[PET-OMAD-S (machine-learned potential)] Sn8STe7 [Pmmm], -1% biaxial strain parallel to (100): energy relative to the unstrained cell = 1.605 meV/atom, mean in-plane stress, positive in tension = -0.866 GPa
[r2SCAN meta-GGA] Cu2ZnSnSe4 [I-42m], +1.6% uniaxial strain along [100], other dimensions held: energy relative to the unstrained cell = 1.448 meV/atom, uniaxial stress, positive in tension = 1.340 GPa
[DFT (PBEsol)] In2GaP2Sb [P3m1], +4.5% shear strain between [0001] and [11-20]: energy relative to the unstrained cell = 4.202 meV/atom, shear stress = 1.122 GPa
[PBE+D3(BJ)] ZrSnS2Se2 [Pm], +1.2% biaxial strain parallel to (100): energy relative to the unstrained cell = 2.433 meV/atom, mean in-plane stress, positive in tension = 1.374 GPa
[PET-OMAD-S (machine-learned potential)] pyrite-type ruthenium disulfide, -4.5% strain applied along the [111] axis: energy relative to the unstrained cell = 22.68 meV/atom, uniaxial stress, positive in tension = -11.06 GPa
[PET-OMat-S (machine-learned potential)] AgCuS [Cmcm], +3% biaxial strain in the (001) plane: energy relative to the unstrained cell = 12.92 meV/atom, mean in-plane stress, positive in tension = 3.360 GPa
[rigid-ion Morse (force field)] BaSrZr2O6 [Amm2], -3% biaxial strain parallel to (010) (remark: doubtful): energy relative to the unstrained cell = 30.48 meV/atom, mean in-plane stress, positive in tension = -11.80 GPa
[PET-OMat-S (machine-learned potential)] NaAgClBr [R3m], -0.75% biaxial strain parallel to (0001): energy relative to the unstrained cell = 0.375 meV/atom, mean in-plane stress, positive in tension = -0.327 GPa